Computed values

Formula, Space group, Method, Remark, Result
K₂P₂Sn, "Ibam, #72", r2SCAN+rVV10, -, magnetization M 0.00 μB per atom
NiAs-type AlAs, P63/mmc, r2SCAN+rVV10, with most of the surface rearranged, elongation of the equilibrium crystal shape 1.19; particle flatness (Wulff model) 1; percentage of total facet area from the dominant form in the equilibrium morphology 80 %; mean surface energy of the equilibrium morphology 0.71 J/m²; formation energy E_f of 5 nm NPs -0.218 eV per atom; ECS sphericity 0.93